When MgWPd6 [P4/mmm, #123] is calculated with r²SCAN-L, the electronic DOS in a window of about ±0.4 eV centered on the Fermi energy is 0.447 states/eV per atom.

When Si substituting for Ga (site 2 of 4) in InGa4AlP6 [Pmm2] (1 in 8) is calculated with HSE (remark: doubtful: it includes the strain energy of another functional's geometry), the substitutional energy is 1.80 eV.

We ran GGA-PBEsol on FeCo4Ge [C2/m, #12] and found that its shortest interatomic contact is 2.428 Å.

We ran r²SCAN on the neutral point defect V_Sn (site 2 of 3) in Sn3GeO8 [Cm, #8] (36-atom cell) and found that its M_tot per cell is 4 μ_B and its maximum spin magnetic moment on a single atom is 0.786 μ_B.